Within HISS, ordered Ta₂.₅Nb₂.₅W [C2/m, No. 12] is found to have a near-Fermi-level density of states (DOS, window half-width ≈ 0.4 eV) of 0.912 states/eV per atom. A15 AlV₃ was studied in DFT-LDA, where its near-Fermi-level density of states (DOS, window half-width ≈ 0.4 eV) equals 1.490 states/eV per atom, its spin polarization P close to the Fermi level equals -2.42 % and its largest on-site spin moment equals 0.124 μB. The point defect Br_{Te} in Hf₃S₃Se₂Te [P3m1, No. 156] (1 out of 4) was studied in HSE06+D3(BJ), where its near-Fermi-level density of states (DOS, window half-width ≈ 0.4 eV) equals 0.188 states/eV per atom. Within HSE06 hybrid DFT, InN₂SbTi₄ [P-6m2, No. 187] is found to have a near-Fermi-level density of states (DOS, window half-width ≈ 0.4 eV) of 0.438 states/eV per atom.